{"formula": "sphalerite (zinc sulphide)", "case": "Ag-H pair (Ag_Zn–Hᵢ), charge 0, C3v symmetry", "xc": "HSE06 at r2SCAN's lattice", "d(H–S) at the defect (64-atom host supercell, 1 k-point) [Å]": 1.356}